Calculated properties

Mn diffusion along the Σ27 (115)[1-10] symmetric tilt grain boundary in fcc Cu was studied in PBEsol (remark: the same calculation in r2SCAN missed its lab check; may depend on the cell's width), where its migration barrier of the Mn interstitial or interstitialcy (along [55-2]) equals 1.02 eV.

Ti(N(CH3)2)3Cp adsorbed on N/Ti-terminated TiN(100) was studied in RPBE//rev-vdW-DF2 (remark: the same calculation in rev-vdW-DF2 missed its lab check), where its formation energy (against Ti(N(CH3)2)3Cp(g)) equals 1.80 eV.

Within transition-state theory on HSE06-D3(BJ)//r2SCAN+rVV10, the reaction H2 → H* + H* (dissociative adsorption) on clean (10-10) surface of GaN (surface cell area 0.99 nm²) (remark: r2SCAN+rVV10 missed its lab check on barriers) is found to have a log10 of the rate of crossing the barrier in s⁻¹ (from the gas at 1 Torr, per free site, 100 °C) of 4.0, a log10 of the rate of crossing the barrier in s⁻¹ (from the gas at 1 Torr, per free site, 200 °C) of 3.8, a log10 of the rate of crossing the barrier in s⁻¹ (from the gas at 1 Torr, per free site, 300 °C) of 3.8 and a log10 of the rate of crossing the barrier in s⁻¹ (from the gas at 1 Torr, per free site, 400 °C) of 3.7.

thermal ALD of ZrSi2 on Si-terminated ZrSi2(021) (axes c < a < b) from Zr(N(CH3)2)3Cp, then SiH3N(CH3)2 (doses: 10 Pa for 2 s then 100 Pa for 10 s, with 5 s purges) was studied in a mean-field microkinetic model on rev-vdW-DF2 (worse than guessing on published processes) (remark: this model missed its lab check; the model has no sink for the precursor's carbon, so any that stays limits growth; no growth of ZrSi2, with solid Si3N4 favoured; that may be false, as this functional puts deposition too far uphill), where its net Si growth per cycle (200 °C) equals 0.00 atoms/nm², its net Zr growth per cycle (200 °C) equals 0.00 atoms/nm², its net Si growth per cycle (300 °C) equals 0.00 atoms/nm², its net Zr growth per cycle (300 °C) equals 0.00 atoms/nm², its net Si growth per cycle (400 °C) equals 0.0053 atoms/nm² and its net Zr growth per cycle (400 °C) equals 0.00 atoms/nm².

Within rev-vdW-DF2, CH3CH(CH3)N* → CH3C(CH3)N* + H* on the Al-terminated NiAl(100) surface is found to have a C-H distance in the transition state (breaking bond) of 1.54 Å, a magnitude of the transition state's imaginary frequency (rigid slab) of 671 cm-1, a net Bader charge on the adsorbate in the transition state of -1.67 e and a zero-point correction to the forward barrier of -0.15 eV.

A Ga atom (bonded to 3 O at 1.83 to 1.88 Å and 1 N at 1.87 Å; bonded to the added N; 1.0 Å into the amorphous In3GaZn2O8 from the interface) at N on O's site with added H (charge 0; 0.9 Å into the amorphous In3GaZn2O8 from the interface) in a stack of amorphous HfO2/amorphous In3GaZn2O8 heterostructure was studied in HSE06 ΔSCF (remark: atoms' shifts narrowly missed their lab check; one small model of the interface), where its core-level Ga 2p binding-energy shift (relative to the same atom without the defect) equals -0.12 eV.

The ligand transfer O* + Hacac → O-H* + acac*, which hands acac to a top W atom (originally bonded to 5 O) on unmodified (001) face of monoclinic-phase WO3 (surface unit cell of 1.08 nm²) was studied in r2SCAN+rVV10 (remark: not checked against measurements; a higher saddle may lie on the way; a lower path may exist; its electronic state is in doubt; other bonds change too; the saddle covers only part of the step; the saddle may be that of another motion), where its reverse barrier equals 0.09 eV.

Within rev-vdW-DF2//r2SCAN+rVV10, the etch step (*N)(*O)2Si(NH2) + HF(g) + H2O(g) → (*O)2SiF(NH2) + *NH + H2O(g) (HF breaking the Si-N back bond, with H2O as the proton's relay) on a-Si2N2O (1.7 NH2 nm⁻², 3.4 OH nm⁻², 3.4 NH nm⁻²) (fourfold-coordinated Si, initially 1.63/1.64 Å from its O neighbors and 1.71/1.72 Å from its N neighbors, 1.72 Å bond dissociates, 1.18 nm² simulation cell) (remark: not checked against measurements; one patch of a glass that a learned potential made; one site of one small amorphous model; the surface is metastable, as it has a lower form) is found to have a co-adsorption energy of both molecules before reaction (negative if bound) of -1.64 eV.